First-principles data

formula	symmetry	system	theory	remark	result
Y2PTe	R-3m, No. 166	-	PET-MAD-S 1.6 (machine-learned potential)	-	frequency of the lowest Γ-point optical mode (negative values denote imaginary frequencies) 106.3 cm^-1
ScAlWO6	P-31c, No. 163	-	BEEF-vdW	doubtful	conduction-band effective mass 1.14 m₀
Mg2ZrO4	Imma, No. 74	-	DFT-LDA	-	formation energy from the elements -3.35 eV/atom
Mo4InC2As	P-6m2, No. 187	-	DFT (PBEsol)	-	C33 327.5 GPa; C44 82.51 GPa; Poisson's ratio νH in the Hill approximation 0.326; longitudinal acoustic velocity (polycrystalline average) 5.877 km/s; polycrystalline transverse sound velocity 2.984 km/s; Debye temperature ΘD from the average sound velocity 415.5 K
Li5Pd	P-62m, No. 189	at the lattice parameters of Mg5Pd	revTPSS	-	near-Fermi-level density of states (DOS, window half-width ≈ 0.2 eV) 0.358 states/eV per atom
α-Pt2Si	-	+2.4% equibiaxial strain in (100), other strain components zero	HSE06 hybrid DFT	-	near-Fermi-level density of states (DOS, window half-width ≈ 0.2 eV) 0.208 states/eV per atom; ⟨vF⟩ 12.64 10⁵ m/s; E(ε) − E(0) 25.64 meV/atom; mean in-plane stress σ∥ (positive = tensile) 10.24 GPa
YScZnNi	F-43m	-	SevenNet-l3i5 (machine-learned potential)	-	formation energy from the elements -0.34 eV/atom
ordered SnSe0.5S1.5	R-3m, No. 166	(0001) in-plane biaxial strain of +2.4%	r2SCAN meta-GGA	-	lattice strain Δd/d0 of the (0001) planes -1.063 %
ScHfRhZn	P4mm	-	DFT (PBEsol)	-	length of lattice vector a 3.236 Å; unit cell dimension c 6.547 Å; density 9.486 g/cm^3; avg. NN distance rNN 2.793 Å
Bi2O2Se	I4/mmm, No. 139	-	DFT-LDA	-	frequency of the lowest Γ-point optical mode (negative values denote imaginary frequencies) 41.75 cm^-1
MgSiAsP	I2_12_12_1, No. 24	-	PET-OMat-S (machine-learned potential)	-	frequency of the lowest Γ-point optical mode (negative values denote imaginary frequencies) 93.74 cm^-1
Cd2GaBiO6	R3, No. 146	at the lattice parameters of Cd2AlBiO6	SCAN	-	theoretical smallest direct gap 0.822 eV
wurtzite MgSe	-	(0001) in-plane biaxial strain of +1%	DFT-LDA	-	cell volume per atom 26.2 Å³ per atom
GaInS3	Cmc2_1, No. 36	-	r²SCAN+D3(BJ)	-	largest normal-mode wavenumber at the simulation cell's Brillouin-zone center 394.5 cm^-1
BaRhZn2	R-3m, No. 166	-	BEEF-vdW	doubtful	⟨vF⟩ 3.995 10⁵ m/s
LaYAgZn	F-43m, No. 216	-	mBEEF	-	theoretical energy band gap 0.00 eV
Mg2Cd2S3Te	Cmmm	-	HSE06 hybrid DFT	-	formation energy from the elements -0.92 eV/atom
CaGaH5	P2_1, No. 4	(001) in-plane biaxial strain of +3%	r²SCAN+D3(BJ)	-	cell volume per atom 10.7 Å³ per atom
Bi3O4I	P4/mmm, No. 123	-	DFT (PBEsol)	-	static dielectric constant κ 35.5
Mg3Cd3Se2Te4	P3m1, No. 156	-	PET-MAD-S 1.6 (machine-learned potential)	-	formation energy from the elements -0.92 eV/atom
ZnTiN2	I-42d, No. 122	-	PBEsol+DMFT	-	max. long-lived d moment (PM state) 0.026 Bohr magnetons; maximum equal-time d-shell moment 1.337 Bohr magnetons
Ti2SSe2Te	P3m1, No. 156	-	DFT-LDA	-	cell volume per atom 20.6 Å³ per atom
Fe4Al3Ge	P4/mmm, No. 123	-	PET-OMat-S (machine-learned potential)	-	formation energy from the elements -0.26 eV/atom
Ga4CN2O	I-42m, No. 121	-	PET-OMAD-S (machine-learned potential)	-	cell volume per atom 11.7 Å³ per atom
Ga4P2BiSb	P-4m2	-	HSE06 hybrid DFT	-	theoretical smallest direct gap 0.340 eV; directional harmonic mean hole mass ⟨1/mh*⟩⁻¹ 0.075 m₀
alpha-TiBr3	-	-	PBEsol+SOC	-	net spin moment 0.25 μ_B/atom
Sc10CuAu	I4/mmm	-	r2SCAN meta-GGA	-	density 4.262 g/cm^3; avg. NN distance rNN 3.082 Å; mean distance between the Sc site and its first-shell neighbors 3.249 Å
KInS2	I-4m2	-	DFT (PBEsol)	-	directional harmonic mean hole mass ⟨1/mh*⟩⁻¹ 1.131 m₀; shear modulus (VRH average) 14.94 GPa; aggregate Young's modulus Y (VRH) 39.15 GPa; C11 83.83 GPa; C12 5.64 GPa
ScAlB4	P6/mmm, No. 191	2:2 superlattice	HSE06 hybrid DFT	doubtful: it includes the strain energy of another functional's geometry	formation energy from the elements -0.49 eV/atom
TaAl5	P4/mmm	-	r²SCAN+SOC	-	near-Fermi-level density of states (DOS, window half-width ≈ 0.2 eV) 0.542 states/eV per atom
Ba2Zn2OSe2F2	I4/mmm, No. 139	-	r²SCAN+D4	-	frequency of the lowest Γ-point optical mode (negative values denote imaginary frequencies) 38.39 cm^-1; relative permittivity εr (electronic contribution, averaged over directions) 4.834; static refractive index n(0) averaged over directions 2.199; birefringence (ne − no) -0.218
Al2NP	R3m, No. 160	under an applied pressure of 10 GPa	r2SCAN meta-GGA	-	frequency of the lowest Γ-point optical mode (negative values denote imaginary frequencies) 156.7 cm^-1